DFT results

With MACE-MPA-0 (machine-learned potential), we obtain for ordered ZnTe0.25Se0.75 (P-43m) a shear modulus (Hill average) of 23.65 GPa, a Young's modulus (Hill average) of 61.72 GPa, an elastic constant C11 of 72.01 GPa, an elastic constant C12 of 43.05 GPa, an elastic constant C44 of 32.86 GPa and a Poisson's ratio (Hill average) of 0.305.